Relaxed structures from a DFT study of these cases:
- bulk tetragonal (P4mm) PbZr0.5Ti0.5O3; ordered alloy, stress-free
- bulk rock-salt TiC; stress-free
- a shorted capacitor of tetragonal (P4mm) PbZr0.5Ti0.5O3 (001) between TiC(001) electrodes; 17 cation planes thick, ending in PbO, ordered alloy, rock-salt TiC strained to fit the film, abrupt single-domain model

They can include metastable forms, forms that only their symmetry keeps from distorting, and reference structures, such as a clean host or a free molecule. Many lattices were held, and may come from another functional. Learned potentials proposed many of the starting structures, and made any amorphous part.

A periodic stack of film and electrode (20 C, 50 O, 18 Pb, 28 Ti and 8 Zr atoms), relaxed in r2SCAN+rVV10 with its third lattice vector free:
124
Lattice="5.6398 0 0 0 5.6398 0 2.8199 -2.8199 48.3639" pbc="T T T"
Pb 5.64 0 0.11
Pb 2.82 2.82 0.11
O 1.366 1.454 1.698
O 4.274 1.454 1.698
O 1.366 4.186 1.698
O 4.274 4.186 1.698
Zr 2.82 0 1.962
Ti 5.64 2.82 2.019
O 5.64 2.82 3.799
O 2.82 0 3.961
Pb 5.64 0 4.296
Pb 2.82 2.82 4.296
O 1.362 1.458 5.901
O 4.278 1.458 5.901
O 1.362 4.181 5.901
O 4.278 4.181 5.901
Zr 2.82 0 6.175
Ti 5.64 2.82 6.251
O 5.64 2.82 8.024
O 2.82 0 8.184
Pb 5.64 0 8.518
Pb 2.82 2.82 8.518
O 1.362 1.458 10.123
O 4.278 1.458 10.123
O 1.362 4.181 10.123
O 4.278 4.181 10.123
Zr 2.82 0 10.395
Ti 5.64 2.82 10.475
O 5.64 2.82 12.247
O 2.82 0 12.405
Pb 5.64 0 12.74
Pb 2.82 2.82 12.74
O 1.362 1.458 14.344
O 4.278 1.458 14.344
O 1.362 4.181 14.344
O 4.278 4.181 14.344
Zr 2.82 0 14.615
Ti 5.64 2.82 14.696
O 5.64 2.82 16.469
O 2.82 0 16.626
Pb 5.64 0 16.96
Pb 2.82 2.82 16.96
O 1.362 1.458 18.565
O 4.278 1.458 18.565
O 1.362 4.181 18.565
O 4.278 4.181 18.565
Zr 2.82 0 18.836
Ti 5.64 2.82 18.916
O 5.64 2.82 20.689
O 2.82 0 20.846
Pb 5.64 0 21.18
Pb 2.82 2.82 21.18
O 1.362 1.458 22.784
O 4.278 1.458 22.784
O 1.362 4.181 22.784
O 4.278 4.181 22.784
Zr 2.82 0 23.056
Ti 5.64 2.82 23.135
O 5.64 2.82 24.908
O 2.82 0 25.065
Pb 5.64 0 25.395
Pb 2.82 2.82 25.395
O 4.278 -1.458 26.997
O 7.001 -1.458 26.997
O 4.278 1.458 26.997
O 7.001 1.458 26.997
Zr 2.82 0 27.276
Ti 5.64 2.82 27.342
O 5.64 2.82 29.114
O 2.82 0 29.287
Pb 5.64 0 29.591
Pb 2.82 2.82 29.591
O 4.273 -1.453 31.182
O 7.007 -1.453 31.182
O 4.273 1.453 31.182
O 7.007 1.453 31.182
Zr 2.82 0 31.493
Ti 5.64 2.82 31.515
O 5.64 2.82 33.282
O 2.82 0 33.581
Pb 5.64 0 33.7
Pb 2.82 2.82 33.7
Ti 2.82 0 35.611
C 4.22 -1.4 36.103
C 7.06 -1.4 36.103
C 4.22 1.4 36.103
C 7.06 1.4 36.103
Ti 5.64 2.82 36.364
Ti 5.64 0 36.46
Ti 2.82 2.82 36.46
C 5.64 0 38.527
C 2.82 2.82 38.527
C 5.64 2.82 38.508
Ti 4.222 -1.402 38.638
Ti 7.058 -1.402 38.638
C 2.82 0 38.642
Ti 4.222 1.402 38.638
Ti 7.058 1.402 38.638
C 4.232 -1.412 40.822
C 7.048 -1.412 40.822
Ti 2.82 0 40.847
Ti 5.64 0 40.834
C 4.232 1.412 40.822
C 7.048 1.412 40.822
Ti 2.82 2.82 40.834
Ti 5.64 2.82 40.845
C 2.82 0 42.985
C 5.64 2.82 42.98
Ti 4.23 -1.411 43.069
Ti 7.049 -1.411 43.069
Ti 4.23 1.411 43.069
Ti 7.049 1.411 43.069
C 5.64 0 43.203
C 2.82 2.82 43.203
Ti 5.64 0 45.274
Ti 2.82 2.82 45.274
C 4.232 -1.412 45.621
C 7.048 -1.412 45.621
C 4.232 1.412 45.621
C 7.048 1.412 45.621
Ti 2.82 0 46.224
Ti 5.64 2.82 46.206
O 2.82 0 48.032
O 5.64 2.82 48.057
